Computed values

| Formula | Case | Functional | Remark | Change in adsorbate binding energy from the clean surface (positive = weakened, negative = strengthened) [eV] |
|---|---|---|---|---|
| adsorbed CH$_{3}$OH on Me-amd-precovered (2.5 nm⁻²) Rh(111) | 1.57 nm² cell, Me-amd: N,N'-dimethylacetamidinate | optB88-vdW//rev-vdW-DF2 | the same calculation in rev-vdW-DF2 missed its lab check on clean surfaces; the clean surface's cell may differ in width; it binds differently on the clean surface | -0.15 |
| Ru(dmbd)(CO)3 adsorbed on Ru(10-15) precovered with 1.2 dmbd per nm² | 1.69 nm² cell, dmbd: 2,3-dimethylbutadiene | rev-vdW-DF2 | this method missed its lab check on clean surfaces; an adsorbed state may be short-lived; it may split as it lands | 0.62 |
| NH2 adsorbed on Mo(110) precovered with 1.7 acac per nm² | 1.75 nm² cell, acac: acetylacetonate | rev-vdW-DF2 | this method missed its lab check on clean surfaces; the search may have missed a lower arrangement of the layer; the clean surface's cell may differ in width | 0.02 |
| OH adsorbed on Ir(211) precovered with hexafluoroacetylacetonate at 1.6 per nm² | 1.82 nm² cell, hfac: hexafluoroacetylacetonate | optB88-vdW//rev-vdW-DF2 | the same calculation in rev-vdW-DF2 missed its lab check on clean surfaces; the clean surface's cell may differ in width | 0.02 |
| MoI$_{4}$* on Si-terminated Mo$_{3}$Si(110) precovered by N(CH$_{3}$)$_{2}$* at 3.7 nm⁻² | supercell area of 1.35 nm² | r²SCAN+rVV10//rev-vdW-DF2 | the same calculation in rev-vdW-DF2 missed its lab check on clean surfaces; the layer rearranges into a higher form than its reference, and a lower one may exist; it may split as it lands; the search may have missed a lower arrangement of the layer | 2.03 |